* LiFeP in #129, point defect Cu(Li), 25% Cu-doped: vdW-DF-cx density of states within about 0.4 eV of the Fermi level 0.590 states/eV per atom